Calculations on ZrSr$_{4}$N$_{4}$ (P$\bar{1}$, No. 2) with DFT-r2SCAN yield an electron band mass of 0.41 m₀.
Calculations on Tl2MnSnSe4 (I-42m) with r²SCAN+rVV10 shifted to the HSE06 gap yield a RI (long-wavelength limit) of 2.98, a high-frequency dielectric constant of 8.86, a n(589 nm) of 3.63, a long-wavelength birefringence of 0.183, a Δn at 589 nm of 0.365 and an energy at which direct absorption first reaches 1 per micrometre of 1.85 eV.